Computed values

Task: estimate the rSCAN result for the (001) surface of NaAsS2 (C2/c) (8.2 Å film) (remark: doubtful: it includes the strain energy of another functional's geometry).
Answer: specific surface energy 0.15 J/m^2